Ru2B3 (P63/mmc), (11-22) facet
functional: LDA
E_vac − E_F: 5.03 eV

YbAu2In (Fm-3m), (211) facet
functional: PBEsol
E_vac − E_F: 3.76 eV

Mo3Ni (Pm-3n), (210) facet, without spin polarization
functional: r2SCAN
E_vac − E_F: 4.46 eV

La3Cu4Ge4 (Immm), (011) surface
functional: r2SCAN
E_vac − E_F: 3.36 eV

GaGeO2 (R-3m), (01-15) facet
functional: r2SCAN
E_vac − E_F: 4.92 eV

W5Si3 (I4/mcm), (100) facet
functional: r²SCAN+rVV10
E_vac − E_F: 4.39 eV

Ta4GaB (P4/mcc), (112) facet
functional: r2SCAN
E_vac − E_F: 3.92 eV

Ca2Cu2Ga (Immm), (013) facet
functional: r2SCAN
E_vac − E_F: 3.28 eV

CaAu2Si (Pnma), (301) facet
functional: r2SCAN
E_vac − E_F: 3.56 eV

Ti4NbIn3 (P4/mmm), (201) surface
functional: r2SCAN
E_vac − E_F: 4.53 eV

Ta3In (Fm-3m), (111) facet
functional: r2SCAN
E_vac − E_F: 4.34 eV

MnCo2Ga3 (P4/mmm), (110) facet
functional: r2SCAN
E_vac − E_F: 4.69 eV

Rh2CdSi (P4/mmm), (102) facet
functional: r2SCAN
E_vac − E_F: 4.82 eV

TbZn2Ga2 (I4/mmm), (110) facet
functional: r2SCAN
E_vac − E_F: 4.22 eV

TiMoGe (Pnma), (112) facet
functional: r2SCAN
E_vac − E_F: 4.32 eV

TiMo7 (P4/mmm), (211) facet
functional: r2SCAN
E_vac − E_F: 3.77 eV